Simulation summary

When Li2Mn2Al2O7 in P-31c is calculated with PBE+U, the ΔH_f is -2.2 eV atom⁻¹.

When RhNiAs in P4/nmm is calculated with PET-OMat-S (machine-learned potential), the ΔH_f is -0.4 eV atom⁻¹.